Simulation summary

We ran r²SCAN+rVV10 on the (0 0 1) surface plane of Ca₃MgTe₄ (calcium magnesium telluride) in P4/mmm, No. 123 (MgTe-terminated, with CaTe beneath and, on the other side, CaTe-terminated, with CaTe and CaTe beneath) and found that its average surface energy is 0.38 J/m2 and its directionally averaged mean tensile surface stress f is 0.3 N/m.